Simulation summary

r²SCAN predicts that VW<sub>5</sub>B<sub>3</sub> (#8) has a density of 15.43 g/cm³, an energy above competing phases of 44 meV/atom, a cohesive energy of 7.37 eV/atom and a states at Fermi level of 0.55 per eV per atom.

r²SCAN predicts that PaNi<sub>2</sub>OsBe<sub>2</sub> (#65) has a density of 12.10 g/cm³, an energy above competing phases of 29 meV/atom, a cohesive energy of 5.68 eV/atom and a states at Fermi level of 0.48 per eV per atom.